Simulation summary

According to optB88-vdW, Sn<sub>2</sub>Al<sub>3</sub>PtY<sub>3</sub> (space group P-62m) has a volume of 22.1 Å³/atom.